Simulation summary

We ran TASK on an O vacancy near the interface of orthorhombic HfO2(100) on amorphous Al2O3 (4.2 Å into the amorphous Al2O3 from interface 1, at a site bonded to 3 Al) (remark: one site in one model; shallow levels aren't counted; a lower structure may be missing) and found that its stable charge with the Fermi level at the VBM of orthorhombic HfO2 is 2 e and its stable charge with the Fermi level at the CBM of orthorhombic HfO2 is 0.00 e.